antimony phosphide, 2D sheet, under an in-plane biaxial strain of +4.5%; PBE (remark: doubtful); electron affinity 4.27 eV
TiSnS4, sheet; r2SCAN; electron affinity 6.31 eV